Simulation summary

According to rev-vdW-DF2, the band of the N-C stretch of CH3 bonded to N (mixed with the N-C stretch of CH2 bonded to C and N; C-C stretch of CH3 bonded to C; one mode per cell) at the reacting site after the step N-Hf(NH2)(NEtMe)2* + NH3 → N-Hf(NH2)2(NEtMe)* + HNEtMe (earlier: Hf(NEtMe)4 binds at N-H and loses NEtMe as HNEtMe, then NH3 replaces the grafted group's NEtMe with NH2, releasing HNEtMe) on β-Si3N4(0001) with 6.0 NH2 and 6.0 NH per nm² (1.5 nm² cell) (remark: not checked against measurements; the product may have lower forms) has an IR intensity per cell with the field normal to the surface of 2.2 km/mol. According to r²SCAN, an O atom (bonded to 1 In and 2 Ga; 3.58 Å from the defect) at interstitial H (charge -1; as a hydroxyl; nearest metals Ga at 2.5 Å, In at 2.6 Å, Ga at 2.8 Å, In at 2.9 Å and Ga at 2.9 Å) in indium gallium oxide (amorphous, 1 In per 2 Ga) (remark: such values missed their lab check; a learned potential made the glass; metals trap two of the electrons, and in HSE06 such forms are almost never as stable as charge +1; includes a lasting rearrangement of the glass) has a ¹⁷O quadrupolar coupling constant C_Q of 5.39 MHz and an electric-field-gradient (EFG) asymmetry η of 0.30. According to optB88-vdW//rev-vdW-DF2, SiH2I adsorbed on Ni/Si-terminated NiSi(111) precovered with 1.9 Me-amd per nm² (1.54 nm² cell, Me-amd: N,N'-dimethylacetamidinate) (remark: the same calculation in rev-vdW-DF2 missed its lab check on clean surfaces; the layer rearranges into a higher form than its reference, and a lower one may exist; the search may have missed a lower arrangement of the layer; the clean surface's cell may differ in width) has an adsorption energy relative to that on the clean surface (positive = destabilized) of -0.07 eV. At the optB88-vdW//rev-vdW-DF2 level, the reaction 5 AlH3(N(CH3)3)(g) + 2 NiCp(NO)(g) → Ni2Al3(s) + 2 AlCp(g) + 5 N(CH3)3(g) + 5/2 H2(g) + 2 NH3(g) + 2 H2O(g) (remark: this method missed its lab check, putting depositions too far uphill) shows a ΔE_rxn (electronic) of -7.18 eV, a Gibbs free energy of reaction at 200 °C and 1 bar partial pressure of each gas of -10.63 eV, a Gibbs free energy of reaction at 300 °C and 1 bar partial pressure of each gas of -11.45 eV and a Gibbs free energy of reaction at 400 °C and 1 bar partial pressure of each gas of -12.28 eV. At the HSE06 on r2SCAN geometries level, an O atom (bonded to 3 In and 1 Ga; 3.09 Å from the defect) at an O vacancy (charge 0; the missing O was bonded to 4 In; nearest metals In at 1.6 Å, In at 2.2 Å, In at 2.2 Å, In at 2.6 Å and In at 3.6 Å) in indium gallium oxide (amorphous, 2 In per 1 Ga) (remark: such values missed their lab check; a learned potential made the glass) shows a ¹⁷O quadrupolar coupling constant C_Q of 3.04 MHz. At the LAK on r2SCAN geometries level, a Zn atom (bonded to 3 O and 1 H; to 4 O without the defect; 1.65 Å from the defect) at an O vacancy holding one H (charge -1; as H on metal; the missing O was bonded to 4 Zn; nearest metals Zn at 1.9 Å, Zn at 2.0 Å, Zn at 2.1 Å, Zn at 2.2 Å and Zn at 3.4 Å) in gallium zinc oxide (amorphous, 1 Ga per 5 Zn) (remark: such values missed their lab check; a learned potential made the glass; it may ionize in a larger cell; metals trap two of the electrons, and in HSE06 such forms are almost never as stable as charge +1; the sign means little, as η is near 1) shows a ⁶⁷Zn quadrupole coupling constant (C_Q) of 14.9 MHz. At the LAK on r2SCAN geometries level, an O atom (neighbours Ga at 2.05 Å (which has 5 O), In at 2.14 Å (5 O), In at 2.16 Å (6 O), In at 2.25 Å (4 O); 5.12 Å from the defect) at an O vacancy with one H 6.0 Å away (charge 0; as H on metal; the missing O was bonded to 1 In and 2 Ga; the metals nearest to the vacant site are In at 2.0 Å, Zn at 2.2 Å, Ga at 2.5 Å, Ga at 3.0 Å and In at 3.1 Å) in amorphous mixed oxide of indium, gallium and zinc in the atomic proportions 2:3:1 (remark: a learned potential made the glass; this form is never the stable one in HSE06) shows a l = 0 component of the spin population in the atom's PAW augmentation sphere of 0.007 electrons and a np↑ − np↓ within the atomic PAW sphere of 0.063 electrons. According to r²SCAN, InSb (F-43m) with Te replacing 1.56% of the Sb atoms (2.3×10²⁰ cm⁻³) (dopants: neutral and periodic, lattice: undoped r2SCAN+rVV10, site symmetry: -43m) (remark: not checked against measurements) has an average Te nearest-neighbor distance of 2.936 angstrom, an off-centre displacement of tellurium of 0.00 angstrom and a mean nearest-neighbour distance at the substitution site in the pristine host of 2.824 angstrom. According to PBEsol, interstitial F atom at a prismatic edge dislocation with b = 1/3⟨11-20⟩ in hexagonal Zr in P63/mmc (b = 1/3⟨11-20⟩, line direction [0001], slip plane (1-100), one defect per 10.2 Å of dislocation line) has a nearest-neighbor distance of F in the bulk of 2.33 angstrom and a q_Löwdin(F), bulk of -0.34 e. At the PBEsol level, a 2-atom In cluster on bare cubic TaN(100), distorted (lowest flat-lying form) (remark: a soft, vacancy-free slab, unlike the real crystal) shows a shortest In-In distance in the cluster of 3.14 angstrom, a min. distance to a surface nitrogen atom of 2.37 angstrom, a net Bader charge of the cluster of 0.08 e, a net Hirshfeld spin moment of the cluster of 0.0 Bohr magnetons and a cluster adhesion energy referenced to the unrelaxed gas-phase cluster in its supported shape (positive means bound) of 3.82 eV. At the r²SCAN level, an O atom (bonded to 1 In and 3 Zn at 1.93 to 2.22 Å) in amorphous In-Zn oxide (In:Zn = 1:2) (defect-free, quenched sample 3) (remark: such values missed their lab check; a learned potential made the glass) shows a ¹⁷O quadrupolar coupling constant C_Q of -1.70 MHz and an electric-field-gradient (EFG) asymmetry η of 0.48. At the HSE06 level, Si incorporated on the Hf sublattice neighboring a native O interstitial (Si_Hf–O_i) in HfZrO4 in Pc (polar orthorhombic phase, Hf and Zr in alternate (001) planes, charge +1, spin 1/2, about C1 symmetry, nucleus: O with 1 Si at 1.88 Å, 1 Hf at 2.09 Å and 1 Zr at 2.19 Å, 2.43 Å from the atom with the most spin) (remark: this charge is never the stable one) shows a ¹⁷O HFC principal value Aii (lowest in magnitude) of 3.03 MHz, a ¹⁷O principal hyperfine coupling constant (middle by magnitude) of 3.23 MHz, a ¹⁷O principal hyperfine coupling constant (largest in magnitude) of -12.1 MHz and a core-polarisation term of the isotropic ¹⁷O HFCC of 3.87 MHz. At the HSE06 + one-dimensional multiphonon theory level, Sn incorporated on the Zn sublattice neighboring a H interstitial defect (Sn_Zn–H_i) in wurtzite ZnO in P63mc (total magnetic moment 0 μB for q = +3 and 1 μB for q = +2, metastable configuration at q = +3) (remark: one charge is never the lowest (negative U); the pair isn't bound at some charges; one vibration describes it poorly; from an extrapolated curve; near or past the s-wave limit, so it only shows fast capture; such values missed their lab check badly, and real capture can be far faster) shows an electron-capture cross section of the +3 charge state at room temperature, direct multiphonon process of 1.3e-11 cm², an electron-capture cross section of the +3 charge state at 150 K, direct multiphonon process of 2.6e-11 cm², an electron-capture cross section of the +3 charge state at 450 K, direct multiphonon process of 8e-12 cm², a nonradiative electron capture coefficient at room temperature, direct multiphonon emission, for a center initially in charge state +3 of 0.00030 cm³/s and a local Arrhenius activation energy of the electron-capture cross-section σn at about 300 K, trap charge +3 before capture of -0.03 eV. At the r2SCAN ΔSCF level, Al incorporated on the Ti sublattice neighboring Mg incorporated on the Ti sublattice (AlTi–MgTi) in tetragonal SrTiO3 in I4/mcm (charge -1, atom: Mg with 5 O at 1.97 to 2.02 Å, part of the defect) (remark: such values missed their lab check, which had only other elements; the frozen core may make Mg's shifts 10 to 20% too large) shows a Mg 2p XPS chemical shift vs. Mg on the Ti site (q = -2) of 0.46 eV, an initial-state Mg 2p binding-energy shift with respect to the Mg_Ti defect with charge -2 of 0.45 eV and a final-state component of the Mg 2p CLS (vs. Mg_Ti with q = -2) of 0.01 eV. At the r2SCAN+rVV10 on rev-vdW-DF2 geometries level, an ordered monolayer of the phosphonic acid C6H7O3P (R-PO(OH)2 → RPO3H* + ½ H2, R = phenyl) on adsorbate-free Nb(110) surface (molecular coverage 5.21 nm⁻², 2 per periodic cell) (remark: not checked against measurements) shows a bare-substrate work function of 4.67 eV. According to r2SCAN on r2SCAN+rVV10 geometries, an O atom (in H3OSi; bonded to H and Si, and to Hf of the surface) of the adsorbed product of the step O-SiH2(NHtBu)* + H2O → O-SiH2(OH)* + tBuNH2 (earlier: SiH2(NHtBu)2 binds at O-H and loses NHtBu as tBuNH2) on hydroxylated m-HfO2(-111) with terminal and bridging OH coverages of 2.3 and 2.3 nm⁻² (surface coverage 0.76 nm⁻²) (remark: the product may have lower forms) has a Bader effective charge of oxygen in the ground state of -1.42 e, a Bader atomic charge q(O) in the core-hole final state, hole charge counted of -1.02 e and a gain in QTAIM electron population of the adsorbate due to the core hole (exaggerates the charge transfer) of 0.22. According to HSE06, Ga-on-Si substitution near the SiO2/polar Al0.25Ga0.75N interfaces (6.0 Å into amorphous SiO2 from interface 1 (metal-polar Al0.25Ga0.75N(0001)/SiO2), site bonded to 4 O) (remark: one site in one model; shallow levels aren't counted; includes a wider rearrangement of the stack) has a preferred charge state in the p-type limit (Fermi level at the Al0.25Ga0.75N VBM) of 1 e and a q (EF at Al0.25Ga0.75N CBM) of -1 e. At the optB88-vdW//rev-vdW-DF2 level, adsorbed cyclo-CH(O)CHCH2CH2CHCH on the (100) surface of iridium (remark: the same calculation in rev-vdW-DF2 missed its lab check) shows an E_f [H2O(g)/CH4(g)/H2(g) reference] of 4.32 eV. At the rev-vdW-DF2//r2SCAN+rVV10 level, the etch step *AlCl2 + Cl2(g) → *AlCl2-Cl + Cl (on 1 Al and 1 N), where Cl is shared with Al (Cl2 splitting its Cl-Cl bond; once the site has reacted with 2 Cl2) on clean AlN(10-10) (surface unit cell of 0.93 nm²) (remark: not checked against measurements; a barrierless path may exist; a higher saddle may lie on the way; a lower path may exist; the saddle covers only a later part of the step) shows an activation energy referenced to the starting configuration of the path of 0.09 eV and an ETS − E_separated reactants of -2.95 eV. According to r2SCAN+rVV10, the reaction Zn-O + H2 → Zn-H + H-O of one molecule with one Zn-O bond in amorphous InGaZnO4 (at one 1.99 Å bond picked as typical, with the attacked Zn bonded to 4 O, and the leaving O to 3 Zn and 1 In at angles of 107°, 108° and 126° to the bond, before the molecule comes) (remark: a learned potential made the glass) has a Bader atomic charge Q of the attacked zinc centre of 1.29 e and a leaving O Bader charge of -1.28 e. According to harmonic transition-state theory on optB88-vdW//rev-vdW-DF2, the reaction I2* → 2 I* on Si-terminated MnP-type RhSi(011) (axes b < a < c) precovered with 8.8 Cl per nm² (1.58 nm² surface supercell) (remark: the same calculation in rev-vdW-DF2 missed its lab check on clean surfaces' barriers; the saddle has no imaginary mode on a rigid slab; any barrier to entering the layer is left out) has a log10 of the unblocked reaction probability per gas-surface encounter at 300 °C (no blocking by the layer) of -3.1. At the PBEsol ΔSCF on HSE06 geometries level, an O atom (bonded to 2 Si at 1.61 to 1.62 Å with an angle of 133°; 5.0 Å from the defect's centre; 1.9 Å into the amorphous SiO2 from the interface) at an O vacancy (charge 0; 3.1 Å into the amorphous SiO2 from the interface) in a stack of a-Al2O3 on a-SiO2 (remark: atoms' shifts narrowly missed their lab check; one small model of the interface) shows an EB(O 1s, with defect) − EB(O 1s, same atom without defect) of -0.08 eV, an O 1s chemical shift due to initial-state effects, relative to the same atom in the defect-free system of -0.08 eV and a final-state component of the O 1s CLS vs. the same atom in the defect-free cell of 0.00 eV. At the r2SCAN+rVV10 level, HfO2 with the monoclinic P21/c structure, Ag acceptors on 6.25% of the cation sublattice, O-site vacancies (4.69%) providing charge compensation (fully relaxed, single Hf30Ag2O61 SQS) (remark: not checked against measurements) shows a short lattice constant of the pseudocubic cell of 5.100 angstrom, an intermediate pseudo-cubic cell parameter of 5.174 angstrom and a long-axis lattice parameter of the pseudocubic cell of 5.286 angstrom. According to r2SCAN+rVV10, a vacuum-separated ZrO2 (101) slab containing 6 cation planes and constructed from the tetragonal structure (space group P42/nmc) (hkl for a, b, c = 3.6, 3.6, 5.2 Å, (1×2) lateral supercell, no adsorbates, 2 Al_Zr and 1 V_O in each 91 Å² surface cell, dopants in the first subsurface cation layer) (remark: not checked against measurements; includes a move of the O vacancy to the surface) has an average effective coordination number of Al of 4.0, an average Al bond length of 1.818 angstrom, a mean Al Bader charge of 2.50 e, an Al–Al NN distance of 6.11 angstrom, a shortest Al–V_O distance of 4.54 angstrom and a mean per-bond change in bond vector at large distances from the dopants of 0.03 angstrom. At the transition-state theory on r2SCAN+rVV10 with PBEsol's prefactor level, a single F adatom on Pd(100) (remark: this method missed its lab check on barriers; the slab's magnetism may be an artefact; only a scale, as the barrier is under 3 kT) shows a rate constant k_hop(25 °C) per path, easiest direction of 1.5e+12 s⁻¹, a rate constant k_hop(100 °C) per path, easiest direction of 1.9e+12 s⁻¹, a rate constant k_hop(250 °C) per path, easiest direction of 2.6e+12 s⁻¹ and a rate constant k_hop(400 °C) per path, easiest direction of 3.1e+12 s⁻¹. According to r2SCAN ΔSCF on r2SCAN+rVV10 geometries, a Si atom (in C3H9Si; bonded to 3 C, and to O of the surface) of reacted SiMe3Cl (split into C3H9Si (on O) and Cl (on Zr)) on bare monoclinic-phase ZrO2 (001) substrate (surface coverage 0.93 nm⁻²) (remark: its lab check passed, but had no case like this; the surface is metastable, as it has a lower form; other products may be lower) has an EB(Si 2p3/2) (adsorbate-free surface E_vac = 0, calibrated to one experimental line) of 106.03 eV. According to rev-vdW-DF2, the reaction Sc(cyclo[C(CH2)CHCHCHCH])* → Sc* + cyclo[C(CH2)CHCHCHCH]* on Sc/Si-terminated ScSi(010) (axes c < a < b) (remark: this method missed its lab check) has an activation barrier relative to the adsorbed reactant of 1.56 eV. According to r2SCAN+rVV10, (0001)-oriented wurtzite Al0.67Sc0.33N between shorted (111)-oriented platinum electrodes (8 cation planes thick, ordered alloy with zigzag chains of the rarer cation, fcc Pt strained to fit the film, abrupt single-domain model, with Hf in place of all the outermost cations at its top interface, polarized toward the top interface, at the interface that the polarization points away from) (remark: not checked against measurements) has a vertical distance between the outermost film cations and the electrode's surface plane of 2.56 angstrom, an intralayer buckling of the electrode's 1st layer of 0.41 angstrom, an area-normalized Bader charge of the adjacent half-electrode of 0.51 e/nm², a mean QTAIM charge of the outermost N atoms in the film of -1.84 e and a maximum vertical offset Δz of the film's N from its outermost cations (positive toward the electrode) of 0.48 angstrom. At the HSE06 on r2SCAN geometries level, an O atom (bonded to 3 Ga at 1.82 to 1.99 Å) (the higher in coupling of 2 such) in Ga2O3 with an amorphous structure (no defects, quench #8) (remark: such values missed their lab check; a learned potential made the glass) shows a ¹⁷O quadrupolar coupling constant C_Q of 5.99 MHz. At the PBEsol on HSE06 geometries level, Cd incorporated on the Si sublattice (CdSi) in α-quartz SiO2 in P3221 (charge +2, spin 2, about C2 symmetry, nucleus: O with 1 Si at 1.68 Å and 1 Cd at 2.13 Å, with the most spin, mean of 4 alike) (remark: a lower, rearranged state exists; the ground state is unsure) shows an isotropic hyperfine interaction with the oxygen-17 nucleus of -5.14 MHz, a ¹⁷O anisotropic HFCC A_aniso (A∥ = A_iso + 2A_aniso) of -21.8 MHz, a ¹⁷O NQCC of -7.86 MHz and a Voronoi spin population of the atom of 0.679 electrons. At the r2SCAN+rVV10//rev-vdW-DF2 level, the reaction Cu(cyclo[CH2CH2CHCHCH2CHCHCH])* → Cu* + cyclo[CH2CH2CHCHCH2CHCHCH]* on Al/Cu-terminated θ-CuAl2(101) (remark: this method puts whole depositions too far uphill) shows a reaction energy E_rxn, non-interacting separate adsorbates of 0.03 eV. At the PBEsol + harmonic transition-state theory on rescaled r2SCAN geometries and vibrations level, interstitial C (C_i) diffusion in hexagonal NbN in P-6m2 (in its stable configuration C displaces N and occupies its site, in the direction of fastest diffusion, which lies in the (001) plane) (remark: not checked against measurements; most of the impurity would be trapped at vacancies, so a measured diffusivity would be lower) shows a common logarithm of the diffusion constant in m² s⁻¹ at 100 °C of -31.5, a common logarithm of the diffusion constant in m² s⁻¹ at 400 °C of -20.3, a common logarithm of the diffusion constant in m² s⁻¹ at 800 °C of -15.1, an effective activation energy of diffusivity, −kB d(ln D)/d(1/T), at 400 °C of 1.87 eV and a log10 of the diffusion pre-exponential factor D0 (m²/s) at 400 °C of -6.3.